[GGA-PBEsol] CePt2Zn3 (space group P6/mmm, no. 191): degree of spin polarisation around EF = 50.17 %
[GGA-PBEsol] Fe3Ni7 (space group C2/m), +4.5% biaxial strain in the (001) plane: degree of spin polarisation around EF = -61.91 %, maximum atom-resolved spin moment = 2.909 Bohr magnetons, strain-induced change in total energy = 44.94 meV atom⁻¹, mean in-plane stress σ∥ (positive = tensile) = 13.62 GPa
[GGA-PBEsol] LaCuSb2O7Cl (space group P4/mmm, no. 123): degree of spin polarisation around EF = -21.89 %, maximum atom-resolved spin moment = 0.575 Bohr magnetons
[v2-sregTM] GaCoF6 (space group R-3, no. 148), -0.75% [0001] uniaxial strain: degree of spin polarisation around EF = -99.98 %, maximum atom-resolved spin moment = 3.194 Bohr magnetons
[r2SCAN meta-GGA] TiHf2VO8 (space group C222, no. 21), (100) plane strained biaxially by -1%: degree of spin polarisation around EF = 98.47 %, maximum atom-resolved spin moment = 0.875 Bohr magnetons, strain-induced change in total energy = 0.551 meV atom⁻¹, mean in-plane stress σ∥ (positive = tensile) = -1.279 GPa
[GGA-PBEsol] Fe2CuAl2Ga (space group I4/mmm, no. 139) (remark: doubtful): degree of spin polarisation around EF = -6.61 %
[r2SCAN+rVV10] FeNb2TeS5 (space group Cm, no. 8) (remark: doubtful): degree of spin polarisation around EF = -29.62 %
[GGA-PBEsol] UNi5Si3 (space group P4/mmm, no. 123): degree of spin polarisation around EF = 42.29 %, arithmetic mean of the Voigt and Reuss shear moduli = 75.29 GPa, aggregate Young's modulus Y (VRH) = 199.4 GPa, elastic constant C11 = 302.7 GPa, elastic constant C12 = 81.44 GPa, elastic constant C13 = 170.9 GPa
[OFR2] ordered Ba0.5Sr0.5FeO3 (space group P4/mmm, no. 123), [001]–[100] shear strain: +6.75% (remark: doubtful): degree of spin polarisation around EF = -20.03 %
[SCAN+rVV10] Ni2Cu3 (space group Immm, no. 71), (100) plane strained biaxially by -1% (remark: doubtful): degree of spin polarisation around EF = -56.62 %
[r2SCAN meta-GGA] Cr4ZnGa (space group P4/nmm) (remark: not the ground state; doubtful): degree of spin polarisation around EF = -0.61 %, maximum atom-resolved spin moment = 2.799 Bohr magnetons, Poisson's ratio (Hill) = 0.214, polycrystalline P-wave velocity = 6.062 km s⁻¹, polycrystalline shear wave velocity = 3.658 km s⁻¹, θD^el = 513.8 K
[GGA-PBEsol] Fe6PtNi (space group P4/mmm, no. 123), ordered, space group P4/mmm, 33% unlike pairs: degree of spin polarisation around EF = -50.75 %, maximum atom-resolved spin moment = 2.727 Bohr magnetons
[GGA-PBEsol] Ba6Re2N6O (space group R-3), -0.8% biaxial strain in the (0001) plane: degree of spin polarisation around EF = 0.06 %, maximum atom-resolved spin moment = 0.029 Bohr magnetons, strain-induced change in total energy = 1.286 meV atom⁻¹, mean in-plane stress σ∥ (positive = tensile) = -1.237 GPa
[r2SCAN meta-GGA] Co2Cu5Ni5 (space group C2/m, no. 12), +1.5% equibiaxial strain in (001), other strain components zero: degree of spin polarisation around EF = -60.55 %, maximum atom-resolved spin moment = 2.064 Bohr magnetons, strain-induced change in total energy = 6.140 meV atom⁻¹, mean in-plane stress σ∥ (positive = tensile) = 5.699 GPa
[mBEEF] Zn3CuO4 (space group P-43m, no. 215): degree of spin polarisation around EF = -99.73 %, maximum atom-resolved spin moment = 0.589 Bohr magnetons
[HSE06 hybrid DFT] Tm2PdPtBi2 (space group P-4m2, no. 115): degree of spin polarisation around EF = -83.87 %, maximum atom-resolved spin moment = 1.974 Bohr magnetons
[r2SCAN+D3(BJ)] Ta2ReS4Se2 (space group P3m1, no. 156) (remark: doubtful: a missing or small moment may come from starting with too little spin, or none): degree of spin polarisation around EF = 18.44 %
[GGA-PBEsol] CaEuFe4Si4 (space group Cmmm, no. 65), -3% equibiaxial strain in (010), other strain components zero: degree of spin polarisation around EF = -0.36 %, maximum atom-resolved spin moment = 6.517 Bohr magnetons, mean in-plane stress σ∥ (positive = tensile) = -9.783 GPa
[GGA-PBEsol] BaMoWO6 (space group P-31m, no. 162) (remark: doubtful: a missing or small moment may come from starting with too little spin, or none): degree of spin polarisation around EF = 23.88 %
[GGA-PBEsol] W8Co (space group I4/mmm, no. 139): degree of spin polarisation around EF = -6.31 %
[GGA-PBEsol] CoPt2Cu5 (space group I4/mmm, no. 139), constrained to the CoPt2Ni5 lattice (remark: doubtful): degree of spin polarisation around EF = -52.77 %
[vdW-DF-cx] MoReTe4 (space group P-6m2, no. 187): degree of spin polarisation around EF = 12.44 %, maximum atom-resolved spin moment = 0.349 Bohr magnetons
[r2SCAN meta-GGA] Cu2Co2In3Sn (space group Pmm2), on the lattice of Cu2Au2In3Sn: degree of spin polarisation around EF = -38.09 %, maximum atom-resolved spin moment = 1.782 Bohr magnetons
[GGA-PBEsol] Hf2ZrVN4 (space group Pmmm, no. 47), at 9 GPa: degree of spin polarisation around EF = 17.19 %, magnetocrystalline anisotropy energy (positive for an easy axis) = 0.003 meV atom⁻¹, magnetocrystalline anisotropy energy density (positive for an easy axis) = 0.047 MJ/m³, atomic orbital magnetic moment (most magnetic element) = -0.015 Bohr magnetons
[HISS] Co6Li2CdSi3 (space group Cmmm, no. 65), constrained to the Co6Zn2CdSi3 lattice: degree of spin polarisation around EF = -1.61 %, maximum atom-resolved spin moment = 1.403 Bohr magnetons
[r2SCAN meta-GGA] BaRhSO6 (space group P312, no. 149): degree of spin polarisation around EF = -96.23 %, maximum atom-resolved spin moment = 0.509 Bohr magnetons
[GGA-PBEsol] MnCoNi2B4 (space group Pm, no. 6) (remark: doubtful: the run may have ended in a false, metastable or unconverged electronic or spin state): degree of spin polarisation around EF = -0.73 %, maximum atom-resolved spin moment = 0.344 Bohr magnetons
[HISS] CeAu2Sn2 (space group I4/mmm): degree of spin polarisation around EF = -0.70 %
[r2SCAN meta-GGA] Eu2Zn7Al (space group P-4m2, no. 115), +1% [110] uniaxial strain: degree of spin polarisation around EF = 47.56 %, maximum atom-resolved spin moment = 6.840 Bohr magnetons, strain-induced change in total energy = 0.299 meV atom⁻¹, uniaxial stress σ (positive in tension) = 0.578 GPa
[MS2] MnSiN2 (space group P63/mmc), on the lattice of MnCN2 (remark: doubtful): degree of spin polarisation around EF = -14.30 %
[AM05] MnCoB2 (space group Pmc21): degree of spin polarisation around EF = -41.59 %, maximum atom-resolved spin moment = 1.608 Bohr magnetons
[GGA-PBEsol] Y2Co5P2 (space group P4/mmm, no. 123): degree of spin polarisation around EF = -30.26 %, arithmetic mean of the Voigt and Reuss shear moduli = 86.02 GPa, aggregate Young's modulus Y (VRH) = 215.3 GPa, elastic constant C11 = 264.5 GPa, elastic constant C12 = 76.51 GPa, elastic constant C13 = 99.89 GPa